Computed values

[PBE] BiSb3Sn4O14 (space group R-3m, #166) (remark: doubtful: the cell and its end members may not have kept one structure): Bi2Sn2O7–Sb2Sn2O7 mixing energy (Fd-3m endmembers as reference) = -0.909 meV/atom
[LAK] Bi3SbSn4O14 (space group R-3m, #166) (remark: doubtful: it includes the strain energy of another functional's geometry): Bi2Sn2O7–Sb2Sn2O7 mixing energy (Fd-3m endmembers as reference) = -1.889 meV/atom